{"compound": "Ir3Pt2Sn4Bi2", "space_group": "P-3m1, #164", "method": "r2SCAN", "E_f [eV per atom]": -0.31}
{"compound": "ordered Ge0.5Si0.5O2", "space_group": "C2, #5", "method": "r2SCAN", "E_f [eV per atom]": -2.37}
{"compound": "TaS2", "space_group": "P63mc, #186", "method": "r2SCAN+rVV10", "E_f [eV per atom]": -1.18, "expt.": "TaS2 (phase not stated): formation enthalpy = -354 kJ/mol (298.15 K)"}
{"compound": "Mn2Cu2In3", "space_group": "Pnma, #62", "method": "r2SCAN", "E_f [eV per atom]": 0.03}
{"compound": "Al3GeP2", "space_group": "I-4m2, #119", "method": "PBEsol", "E_f [eV per atom]": -0.29}
{"compound": "Zr2Ga3", "space_group": "Fdd2, #43", "method": "r2SCAN", "E_f [eV per atom]": -0.69}
{"compound": "SrIrSb", "space_group": "Pnma, #62", "method": "r2SCAN+rVV10", "E_f [eV per atom]": -0.67}
{"compound": "ScAl(BO3)2", "space_group": "R-3, #148", "method": "HSE06", "E_f [eV per atom]": -3.00}
{"compound": "BaFeNiCuGe2", "space_group": "P-6m2, #187", "method": "r2SCAN", "E_f [eV per atom]": -0.30}
{"compound": "Sr5Si2BrF", "space_group": "I4/mcm", "method": "r2SCAN", "E_f [eV per atom]": -1.33}
{"compound": "Bi5HfO7(NO3)4F", "space_group": "P1, #1", "method": "optB86b-vdW", "E_f [eV per atom]": -1.20}
{"compound": "Ba3PtO", "space_group": "Pm-3m, #221", "method": "r2SCAN+rVV10", "E_f [eV per atom]": -1.35}
{"compound": "Hg3CdTe2S2", "space_group": "C2, #5", "method": "r2SCAN+rVV10", "E_f [eV per atom]": -0.28}
{"compound": "orthorhombic PdSn", "method": "r2SCAN", "E_f [eV per atom]": -0.50}
{"compound": "Sc3Si2S", "space_group": "Pmmn", "method": "r2SCAN", "E_f [eV per atom]": -1.29}
{"compound": "Ni2IrPt", "space_group": "R-3m, #166", "method": "r2SCAN", "E_f [eV per atom]": -0.04}